DFT results

Within DFT (r2SCAN), the (1 1 0) face of Nb2Ru3In [P4/mmm] (4.5 Å thick) is found to have a surface formation energy of 1.9 J m⁻². Within DFT (PBEsol), the (0 1 0) face of HgZnS2 [Cm] (3.9 Å thick) is found to have a surface formation energy of 0.3 J m⁻².